Simulation summary

Crystal & Space group & Case & Theory & Remark & Result \\
\hline
ferroelectric LiTaO$_3$ & R3c, No. 161 & substitutional germanium impurity at the lithium site (Ge$_\text{Li}$) & HSE06 & this charge state isn't settled & distance between Ge and its nearest neighbor O in the +3 charge state 1.87 Å; displacement of Ge from the lattice site in charge state +3 0.21 Å; distance between Ge and its nearest neighbor O in the +1 charge state 2.19 Å; displacement of Ge from the lattice site in charge state +1 0.11 Å \\
HfZrO4 & P-1 & Ge on Zr's site, an ordered alloy & DD-RSH-CAM & - & distance between Ge and its nearest neighbor O in the +2 charge state 1.83 Å; displacement of Ge from the lattice site in charge state +2 0.46 Å; distance between Ge and its nearest neighbor O in the 0 charge state 1.85 Å; displacement of Ge from the lattice site in charge state 0 0.19 Å; distance between Ge and its nearest neighbor O in the -2 charge state 1.92 Å; displacement of Ge from the lattice site in charge state -2 0.33 Å \\